Calculated properties

We ran r2SCAN+rVV10 on the reaction O-Si(SiCl3)Cl(OH)* + H2O → O-Si(SiCl3)(OH)2* + HCl (co-reactant's ligand exchange; following O-H* + Si2Cl6 → O-Si(SiCl3)Cl2* + HCl and then O-Si(SiCl3)Cl2* + H2O → O-Si(SiCl3)Cl(OH)* + HCl; the grafted Si is bonded to one O of the surface; SiCl3 = trichlorosilyl) on α-cristobalite SiO$_2$(101) slab with 4.9 single Si–OH groups per square nanometer of surface (simulation cell of area 1.63 nm²) and found that its highest occupied level of the slab (before the step, relative to vacuum) is -7.73 eV, its lowest unoccupied level of the slab (before the step, relative to vacuum) is -1.68 eV, its change in the cell's outward dipole (at the transition state, from the surface before the step) is -0.48 e Å and its Hirshfeld charge of the reacting Si atom (at the transition state) is 0.42 e.

When the etch step (*N)SiF3 + HF(g) + NH3(g) → *NH + NH3(g) + SiF4(g) (HF breaking the last Si-N back bond, with NH3 as the proton's relay; once the site has reacted with 2 HF) on amorphous Si3N4 with 4.3 NH2 and 4.3 NH per nm² (at the Si that starts bonded to F at 1.57, F at 1.58, F at 1.59 and N at 1.68 Å, whose 1.68 Å bond breaks, 1.16 nm² cell) is calculated with r2SCAN+rVV10 (remark: its edge-sharing tetrahedra may be unusually reactive; one patch of a glass that a learned potential made; one site of one small amorphous model; the reference surface relaxed to a lower form; the surface is metastable, as it has a lower form), the highest occupied level of the slab (after the step, with any gaseous product gone, relative to vacuum) is -4.79 eV, the lowest unoccupied level of the slab (after the step, with any gaseous product gone, relative to vacuum) is -0.76 eV and the change in the cell's outward dipole (after the step, with any gaseous product gone, from the surface before the step) is 0.19 e Å.

When the etch step (*Si)SiH3 → *SiH + SiH2(g) (SiH2 leaving; once the site has reacted with 2 H2) on hydrogen-terminated silicon (110) with one Si-H bond per top-layer atom (in-plane cell area of 1.25 nm²) is calculated with r2SCAN+rVV10 (remark: its k-points omit Γ, so the gap may be too wide; may include the relief of strain in an etched pit), the highest occupied level of the slab (after the step, with any gaseous product gone, relative to vacuum) is -5.35 eV and the lowest unoccupied level of the slab (after the step, with any gaseous product gone, relative to vacuum) is -3.23 eV.

We ran r2SCAN+rVV10 on the etch step H(g) → H (on the site's neighbour Ge), with the surface's Ge-Ge parted (the first reaction of H• near the Ge-Ge back bond of (*Ge)3GeF) on fluorine-terminated germanium (111) with one Ge-F bond per top-layer atom (in-plane cell area of 1.25 nm²) (remark: a structure isn't fully relaxed; its k-points omit Γ, so the gap may be too wide) and found that its highest occupied level of the slab (before the step, relative to vacuum) is -7.42 eV and its lowest unoccupied level of the slab (before the step, relative to vacuum) is -6.05 eV.